PBEsol gives ZrP$_{2}$S$_{6}$ (Fdd2) (-1.2% (100) biaxial strain) an a-axis lattice constant of 7.977 angstrom, a length of lattice vector b of 11.39 angstrom, a length of lattice vector c of 21.58 angstrom, a density ρ of 2.342 g cm⁻³, an average nearest-neighbor distance of 2.082 angstrom and a smallest first-neighbour distance of zirconium of 2.540 angstrom.

PET-OMAD-S (machine-learned potential) predicts that Cs$_{6}$CdZnBr$_{10}$ (I$\bar{4}$2m) has a bulk modulus of 11 GPa.

HSE06 gives TiGaAl$_{2}$Sb$_{4}$ (P$\bar{4}$m2) a largest on-site spin moment of 0.907 μB.

LDA gives Zn$_{4}$HfSiO$_{8}$ (I$\bar{4}$) an atomic volume of 11.9 Å^3/atom.